Computed values

ordered Zr2Ge0.5Si0.5 in P4/mcc, #124 / HSE06 (remark: doubtful: it includes the strain energy of another functional's geometry) / E_f -0.86 eV atom⁻¹
lutetium scandium manganese carbide LuScMn4C4 in F222, #22 / r²SCAN / E_f -0.27 eV atom⁻¹
titanium iron cobalt antimonide Ti2FeCoSb2 in R3m, #160 / PET-OMat-S (machine-learned potential) / E_f -0.54 eV atom⁻¹
scandium cobalt phosphide ScCoP in Pnma, #62 / r²SCAN-L (remark: doubtful: it includes the strain energy of another functional's geometry) / E_f -1.11 eV atom⁻¹
ordered TaPtSi0.75Ge0.25 in Pm, #6 / r²SCAN / E_f -0.68 eV atom⁻¹
francium sodium phosphide FrNa2P in Pmmn, #59 / PET-MAD-S 1.6 (machine-learned potential) / E_f -0.38 eV atom⁻¹
Au-Ag-Pd-Sn compound Au2AgPd7Sn2 in Cm, #8 / r²SCAN (remark: doubtful: it includes the strain energy of another functional's geometry) / E_f -0.26 eV atom⁻¹
Mg-Pd-Au compound Mg2PdAu8 in C2/m, #12 / r²SCAN / E_f -0.34 eV atom⁻¹
RhSe2O8 in C2/m / r²SCAN+D3(BJ) (remark: doubtful: it includes the strain energy of another functional's geometry) / E_f -0.53 eV atom⁻¹
strontium tin germanide SrSn2Ge2 in P-3m1, #164 / PET-MAD-S 1.6 (machine-learned potential) / E_f -0.26 eV atom⁻¹
TaV3Mo2Os2 in Pn-3m / PBEsol / E_f -0.29 eV atom⁻¹
ordered LaSb2O4Br0.5Cl0.5 in I4/mmm, #139 / HSE06 / E_f -2.00 eV atom⁻¹
Ca-Rh compound Ca3Rh in Pnma, #62 / PBEsol / E_f -0.28 eV atom⁻¹
Nb-Pd-Au compound Nb5Pd4Au in P4/mmm, #123 / PBEsol / E_f -0.30 eV atom⁻¹
hafnium tin oxide HfSn3O8 in P2, #3 / TPSS (remark: doubtful: it includes the strain energy of another functional's geometry) / E_f -2.16 eV atom⁻¹
potassium lithium antimonide KLi2Sb in Pmmn, #59 / LDA / E_f -0.63 eV atom⁻¹